DFT results

1. Ga4Al2P3Sb3 [Pm], neutral Al-on-Ga antisite (next to 3 P and 1 Sb), 24-atom cell, from the pure elements: DFT-r2SCAN formation energy -0.37 eV
2. InGa6AlN8 [F-43m], neutral interstitial gallium (Ga_i), 32-atom cell, from the pure elements: DFT-HSE06 (remark: doubtful: it includes the strain energy of another functional's geometry) formation energy 8.86 eV
3. ordered Sn0.3125Ge0.375Si0.3125 [P3m1], neutral germanium vacancy (V_Ge) (site 1 of 6), 64-atom cell, from the pure elements: DFT-r2SCAN formation energy 3.38 eV
4. SrPd2S4 [P21/m], neutral S-on-Pd antisite (site 1 of 2), 28-atom cell, from the pure elements: MS2 (remark: doubtful: it includes the strain energy of another functional's geometry) formation energy 2.18 eV
5. PdF3 (palladium trifluoride) [R-3c], neutral fluorine vacancy (V_F), 32-atom cell, Pd-rich: PET-OMAD-S (machine-learned potential) formation energy 0.89 eV
6. Mg3Y3IrPt2 [P31m], neutral antisite platinum on the magnesium sublattice (Pt_Mg), 27-atom cell, from the pure elements: DFT-HSE06 (remark: doubtful: it includes the strain energy of another functional's geometry) formation energy -0.69 eV
7. La5Y3Sb8 [R-3m], neutral antisite lanthanum on the yttrium sublattice (La_Y), 32-atom cell, from the pure elements: DFT-HSE06 (remark: doubtful: it includes the strain energy of another functional's geometry) formation energy -0.28 eV
8. Sc3AsS2 [Immm], neutral interstitial sulfur (S_i), 30-atom cell, from the pure elements: rMS-RPBEl (remark: doubtful: it includes the strain energy of another functional's geometry) formation energy 2.97 eV
9. ordered Sc0.5In0.5N [C2/c], neutral antisite scandium on the indium sublattice (Sc_In), 32-atom cell, from the pure elements: DFT-PBEsol formation energy -4.50 eV
10. MoNi3 [P6_3/mmc], neutral antisite molybdenum on the nickel sublattice (Mo_Ni), 24-atom cell, Ni-rich: DFT-r2SCAN formation energy 0.27 eV
11. ZrMoSi4C6 [Pmm2], neutral zirconium vacancy (V_Zr), 48-atom cell, from the pure elements: DFT-r2SCAN formation energy 2.93 eV
12. TlPdF3 [Pm-3m], neutral interstitial fluorine (F_i), 40-atom cell, from the pure elements: DFT-r2SCAN (remark: doubtful) formation energy -0.89 eV